Simulation summary

Q: What does r²SCAN give for PdCuSi in P4/nmm?
A: The magnitude of C_Q(Cu) is 6.53 MHz, the highest Cu NQR frequency is 3.26 MHz, the V_zz(Si) is -1.91 ×10²¹ V/m² and the η_Q(Si) is 0.00.

Q: What does r2SCAN+rVV10 give for HgInBr in P4/nmm?
A: The magnitude of C_Q(Br) is 16.1 MHz and the highest Br NQR frequency is 8.05 MHz.

Q: What does r²SCAN give for Ca2CoC4 in Ibam?
A: The magnitude of C_Q(Co) is 36.6 MHz and the highest Co NQR frequency is 7.02 MHz.

Task: estimate the r2SCAN+U+rVV10 result for RbCr2Cl6 in P-31m.
Answer: magnitude of C_Q(Cr) 19.5 MHz, highest Cr NQR frequency 9.75 MHz, V_zz(Cl) 11.6 ×10²¹ V/m², η_Q(Cl) 0.62, magnitude of C_Q(Cl) 22.9 MHz and highest Cl NQR frequency 12.2 MHz